the reaction W(CO)4(NH3)(g) + e⁻ → W(CO)4(g) + NH3⁺(g) + 2e⁻ was studied in ωB97M-V//ωB97X-D3(BJ) (remark: not checked against measurements), where its thermochemical threshold E_th(0 K) equals 11.63 eV.